First-principles data

formula & theory & remark & Zr-F distance in the transition state (breaking bond) [Å] & net Bader charge on the adsorbate in the transition state [e] & zero-point correction to the forward barrier [eV] \\
\hline
the reaction ZrF2* → ZrF* + F* on Al-terminated D023-ZrAl3(110) & rev-vdW-DF2 & the saddle has no imaginary mode on a rigid slab & 3.91 & -0.31 & -0.01 \\